{"formula": "single Ru adatom on the Co(0001) surface alloy with 25 at.% Mg in the outermost layer", "xc": "RPBE", "remark": "the added element's arrangement is assumed", "adatom–Co bond length (shortest) at the most stable site [angstrom]": 2.39, "zad − z_top(clean) at the lowest-energy site [angstrom]": 0.94, "QTAIM (Bader) charge at the minimum-energy site [e]": -0.80, "magnitude of the adatom's Hirshfeld magnetic moment (spin only) at the lowest-energy site [μ_B]": 1.83}